{"compound": "the reaction CH3CHCH2* → CH2CHCH2* + H* on Mo(111)", "method": "rev-vdW-DF2", "remark": "not checked against measurements", "reaction energy with each species adsorbed separately [eV]": -0.27}
{"compound": "clean Ru(0001) surface", "system": "reaction SiMe2(tBu)(NMe2) → C8H20NSi* + H* (by C-H scission; SiMe2(tBu)(NMe2) = (tert-butyl)(dimethylamino)dimethylsilane), in-plane cell area 1.01 nm²", "method": "r²SCAN+rVV10", "remark": "not checked against measurements", "adsorbed-product state energy with respect to the isolated reactants (with annealing of the surface) [eV]": -2.22}